At the PBEsol level, the (001) surface of PbBi (Fm-3m) (6.4 Å film) shows an E_vac − EF of 4.32 eV.